{"compound": "BaBiCuTe3", "space_group": "Cmcm, orthorhombic", "system": "at the lattice parameters of BaYCuTe3", "method": "B3PW91", "theoretical min. direct gap [eV]": 2.109, "median energy of optical transitions [eV]": 4.269}
{"compound": "BaSrSbI", "space_group": "R3m, rhombohedral", "method": "rev-vdW-DF2", "mean atomic volume [Å³ per atom]": 43}